Formula	Space group	System	Method	Remark	Se Bader charge q (ground state) [e]	Change in Se Bader charge relative to the perfect crystal [e]
2H-WSe2	P63/mmc	vacancy of Se, 2H polytype, at the measured lattice, charge 0, atom: Se with 3 W at 2.49 Å, 3.5 Å from the defect	r2SCAN	the vacancy's electrons may be shared out unevenly	-0.53	0.01